PBEsol gives Ce3Tl (space group Pm-3m) a mean density of states in a window of roughly ±0.2 eV centred on EF of 3.320 states/eV per atom, an average electron speed at the Fermi level of 1.257 10⁵ m/s, a degree of spin polarisation around EF of 36.50 % and a maximum atom-resolved spin moment of 0.651 Bohr magnetons.
PBE predicts that FeCo6Ni (space group Pm) has a mean density of states in a window of roughly ±0.2 eV centred on EF of 1.024 states/eV per atom, a degree of spin polarisation around EF of -68.87 % and a maximum atom-resolved spin moment of 2.486 Bohr magnetons.
LDA predicts that CoNiB2 (space group P21/m) (-1.6% uniaxial strain along [001]) (remark: doubtful: the average over energy may be far from the value at the Fermi level itself, and can even change the other way) has a mean density of states in a window of roughly ±0.2 eV centred on EF of 0.464 states/eV per atom.
r2SCAN gives Ti4NbN5 (space group I4/m) (-3% (001) biaxial strain) (remark: doubtful: the k-mesh, or the interpolation on it, may be too coarse) a mean density of states in a window of roughly ±0.2 eV centred on EF of 0.355 states/eV per atom.
LDA predicts that ZnMnO2 (space group P4mm) has a mean density of states in a window of roughly ±0.2 eV centred on EF of 0.225 states/eV per atom, an average electron speed at the Fermi level of 5.276 10⁵ m/s, a degree of spin polarisation around EF of 24.48 % and a maximum atom-resolved spin moment of 3.869 Bohr magnetons.
PBE predicts that antifluorite Mg2Pb (+1.5% (001) biaxial strain) (remark: doubtful: the k-mesh, or the interpolation on it, may be too coarse) has a mean density of states in a window of roughly ±0.2 eV centred on EF of 0.126 states/eV per atom.
revPBE gives HfRuMoN3 (space group I4mm) a mean density of states in a window of roughly ±0.2 eV centred on EF of 0.726 states/eV per atom.
PBE gives NbZr2O6 (space group Immm) (-1.6% (001) biaxial strain) a mean density of states in a window of roughly ±0.2 eV centred on EF of 0.615 states/eV per atom, a strain-induced change in total energy of 6.904 meV per atom and a half-trace of the in-plane stress tensor (compression negative) of -6.413 GPa.
PBE+D2 predicts that Sr2In3As3 (space group P4mm) (remark: doubtful) has a mean density of states in a window of roughly ±0.2 eV centred on EF of 0.271 states/eV per atom.
PBE gives FeCoNi2 (space group Cm) (+2% (001) biaxial strain) a mean density of states in a window of roughly ±0.2 eV centred on EF of 0.887 states/eV per atom, an average electron speed at the Fermi level of 2.941 10⁵ m/s, a degree of spin polarisation around EF of -65.83 % and a maximum atom-resolved spin moment of 2.730 Bohr magnetons.
PBE predicts that Mo3Pt (space group Pm-3m) has a mean density of states in a window of roughly ±0.2 eV centred on EF of 0.855 states/eV per atom.
r2SCAN gives TaTiPd2Si4 (space group Pm) (under 10 GPa pressure) a mean density of states in a window of roughly ±0.2 eV centred on EF of 0.364 states/eV per atom.